DFT results

r2SCAN+rVV10 gives Ba3Pt4Bi4 (space group Imm2) a theoretical density of 10.62 g/cc, a signed distance to the hull of all other phases (positive above) of 37 meV/atom, a cohesive energy Ec of 4.51 eV/atom and a DOS at the Fermi level of 0.39 per eV per atom.